First-principles data

crystal, symmetry, system, theory, remark, result
tetragonal Fe2PtNi2, P4mm, "Al-on-Ni substitution (site 1 of 4), 12.5% Al-doped", PBEsol+DMFT, -, max. long-lived d moment (PM state) 2.331 μ_B; max. d-shell μ_inst 2.638 μ_B
monoclinic La2BiSn3O6Br3, Cm, -, MACE-MPA-0 (machine-learned potential), -, compression modulus 47 GPa
tetragonal Sr4PbSe5, I4/m, "(100) surface plane, slab thickness = 14.7 Å", DFT-r2SCAN, -, ionization potential (IP) 4.45 eV
tetragonal SmMnSi, P4/nmm, "(100) surface plane, slab thickness = 3.9 Å", DFT-PBEsol, -, N(E) within ~0.2 eV of EF 3.795 states/eV per atom; spin polarization near the Fermi level 74.70 %; maximum local spin moment 5.689 μ_B
tetragonal LuCu2O4, I4_1/a, "Cd-on-Cu substitution, 1 out of 8", DFT-HSE06, doubtful: the cell isn't fully relaxed, N(E) within ~0.4 eV of EF 0.000 states/eV per atom; total magnetic moment per cell 3 μ_B; maximum local spin moment 0.707 μ_B
GdGa3O6, C2/m, -, DFT-PBEsol, -, density 6.143 g cm⁻³; mean NN distance 1.905 Å; lattice parameter a 11.13 Å; length of lattice vector b 3.366 Å; length of lattice vector c 6.997 Å; β angle of the conventional unit cell 107.6 degrees
monoclinic MgCu2SiSe3Te, Cm, -, HISS, -, calculated widest band gap in the vicinity of the Fermi level 2.330 eV; calculated occupied-unoccupied gap 2.330 eV
CaLa2Si2, P4/mbm, "neutral La vacancy, 30-atom cell, from the pure elements", PET-MAD-S 1.6 (machine-learned potential), -, formation energy E_f 2.95 eV
trigonal TlHgInCl6, P312, "neutral Cl interstitial, relative to the pure elements, supercell of 27 atoms", MACE-MPA-0 (machine-learned potential), -, formation energy E_f 0.47 eV
monoclinic yttrium(III) oxide, -, "Ge-on-O substitution (site 3 of 5), 1 out of 27", DFT-HSE06, -, substitution energy 10.10 eV
hexagonal lutetium scandium oxide (LuScO3), P6_3/mmc, -, SevenNet-l3i5+D3(BJ) (machine-learned potential), -, elastic tensor component C44 80.06 GPa; Poisson's ratio (Voigt–Reuss–Hill average) 0.313; polycrystalline longitudinal sound velocity 6.139 km s⁻¹; transverse elastic wave velocity in the polycrystal 3.204 km s⁻¹; θD from elastic constants 453.5 K
monoclinic AuSbTe, C2/c, -, vdW-DF2, doubtful: it includes the strain energy of another functional's geometry, formation energy from the elements -0.01 eV per atom